Simulation summary

formula; space group; case; experimental value; method; remark; average electron effective mass [mₑ]
BiAlB2O6; C2; -; -; GLLB-SC; -; 0.95
wurtzite zinc telluride; P63mc; +1.5% biaxial strain in the (11-20) plane; unstrained ZnTe (phase not stated): electron mass 0.122 m_e (3.5 K, cyclotron resonance); HSE; -; 0.11
magnesium copper indium selenide (Mg2CuInSe4); I-4; at 6 GPa; -; r²SCAN; -; 0.18
In6GaP7; R3; -; -; r²SCAN; -; 0.08
BaMgAg2Ta2O8; P-3; -; -; r²SCAN; -; 0.52
sodium calcium lutetium hydride (NaCaLuH6); P-6; +1.6% biaxial strain in the (11-20) plane; -; r2SCAN+rVV10; -; 1.05
Ga2AlB2N5; Imm2; +5.4% shear strain between [010] and [001]; -; GGA-PBEsol; -; 0.43
Ga3Al3Sb2PAs3; Cm; +3% uniaxial strain along [100]; -; optB88-vdW; doubtful; 0.20
ZnAlNSe; R3m; -; -; HSE; -; 0.14
ordered W0.5Mo0.5AsBr; P3m1; +2% biaxial strain in the (0001) plane, other dimensions held; -; TASK; -; 0.72
ordered In0.2Sc0.8N; I4/m; +1.5% biaxial strain in the (001) plane, other dimensions held; -; optB88-vdW; -; 0.57
KAsO3 (potassium metaarsenate); Immm; -; -; r²SCAN; -; 0.58
SnGeSe2; Pmn21; +1% uniaxial strain along [100]; -; rev-vdW-DF2; doubtful; 0.23
Mg3TeSe2; Immm; -; -; GGA-PBEsol; doubtful; 0.26
strontium hafnium platinum oxide (Sr2HfPtO6); Fm-3m; at 10 GPa; -; GGA-PBEsol; doubtful; 0.45
Pb2Mg2SSe3; P4mm; +1.5% biaxial strain in the (110) plane; -; SG4; doubtful; 0.29
C2F3N; Cmc21; at 3 GPa; -; r2SCAN+D3(BJ); -; 2.08
C12H12S4; P21/c; at 4 GPa; -; TASK; -; 4.79
In3GaAl2As5P; Cm; -; -; PBEsol+D3(BJ); -; 0.04
C4H8N10O8; P-1; -; -; r2SCAN+D3(BJ); doubtful; 4.39
Si3CS8; C2; -; -; WC; -; 0.98
BeHgZn8Se6Te4; C2; -; -; SOGGA; -; 0.09
sodium chromium hydride (Na3CrH6); C2/m; -1.5% biaxial strain in the (001) plane, other dimensions held; -; LDA; -; 0.91
Li2NaTaSe2S2; Fmm2; -; -; r2SCAN+SOC; -; 1.10
Cu2SiSe3; Cc; +2.25% biaxial strain in the (010) plane; -; GGA-PBEsol; doubtful: the gap is so narrow that the bands may be inverted; 0.07
uranium strontium oxide (USrO4); R-3m; -; -; r²SCAN; doubtful: two programs disagree under PBEsol; 3.42
Sr3WO6 (tristrontium tungstate); C2/m; +2% biaxial strain in the (010) plane; -; r²SCAN; -; 1.00
cesium rubidium cadmium fluoride (CsRb2CdF5); Immm; -0.75% biaxial strain in the (100) plane; -; GLLB-SC; -; 0.70
PbAs2O2F8; P-1; -; -; rev-vdW-DF2; -; 1.15
potassium sodium silver carbide (K2NaAg3C6); C2/m; -; -; mBJ; -; 0.58
C2H6Hg2O6Se2; C2/c; at 6 GPa; -; LDA; -; 0.44
SrGeN2O8; C2/m; -; -; HSE; -; 0.65